First-principles data

Within r2SCAN with HSE06's shift, amorphous Al63Si37 oxynitride with 32% N (remark: a learned potential made the glass) is found to have a computed Tauc gap of 5.07 eV and a refractive index at 633 nm of 1.765.
Within r2SCAN+rVV10, amorphous silicon zirconium oxynitride (Zr/(Si+Zr) = 0.19, N/(N+O) = 0.65) (remark: a learned potential made the glass) is found to have a density of 3.373 g/cm³, a Young's modulus of 165 GPa, a mean coordination of the cations of 4.29, a mean bond length of 1.822 Å and a formation energy of -1.79 eV/atom.
Within r2SCAN+rVV10, a-In₀.₇₆Sn₀.₂₄Ox (remark: a learned potential made the glass) is found to have a density of 6.779 g/cm³, a Young's modulus of 106 GPa, a mean coordination of the cations of 5.66, a mean bond length of 2.135 Å and a formation energy of -1.77 eV/atom.
a-In₀.₅₉Ga₀.₂₃Zn₀.₁₈Ox was studied in r2SCAN with HSE06's shift (remark: a learned potential made the glass), where its refractive index at 633 nm equals 2.093.
Within r2SCAN+rVV10, a-Al₀.₃₉Zn₀.₃₈B₀.₂₃O₁.₃₁ (remark: a learned potential made the glass) is found to have a density of 3.688 g/cm³, a Young's modulus of 93.3 GPa, a mean coordination of the cations of 4.09, a mean bond length of 1.801 Å and a formation energy of -2.50 eV/atom.
Within r2SCAN+rVV10, a-Sn₀.₆₁Zn₀.₃In₀.₀₉Ox (remark: a learned potential made the glass) is found to have a density of 6.389 g/cm³, a Young's modulus of 114 GPa, a mean coordination of the cations of 5.40, a mean bond length of 2.061 Å and a formation energy of -1.72 eV/atom.
Within DFT-r2SCAN, amorphous Sn52Si23In19Zr6 oxide (remark: a learned potential made the glass) is found to have a static dielectric constant of 13.1.
a-Sn₀.₁₅Ge₀.₁₃As₀.₂₂Se₀.₅ was studied in DFT-r2SCAN (remark: a learned potential made the glass), where its static dielectric constant equals 19.8.
Within a learned potential, amorphous Ga15Si9Ge7Te69 is found to have a density of 5.027 g/cm³, a number density of 28.53 atoms/nm³ and a mean coordination of 2.743.
amorphous Ge44Sb19Se37 was studied in r2SCAN+rVV10 (remark: a learned potential made the glass), where its density equals 5.189 g/cm³, its Young's modulus equals 36.1 GPa, its mean coordination equals 3.12, its mean bond length equals 2.556 Å and its formation energy equals -0.0373 eV/atom.
Within r2SCAN+rVV10, a-Ge₀.₄₉Ta₀.₂₇Pb₀.₁₄La₀.₁O₁.₉₄ (remark: a learned potential made the glass) is found to have a density of 5.912 g/cm³, a Young's modulus of 62.4 GPa, a mean coordination of the cations of 5.12, a mean bond length of 2.052 Å and a formation energy of -2.30 eV/atom.
a-Ge₀.₂₂Te₀.₂₃Se₀.₅₅ was studied in r2SCAN+rVV10 (remark: a learned potential made the glass), where its density equals 4.565 g/cm³, its Young's modulus equals 15.2 GPa, its mean coordination equals 2.48, its mean bond length equals 2.464 Å and its formation energy equals -0.102 eV/atom.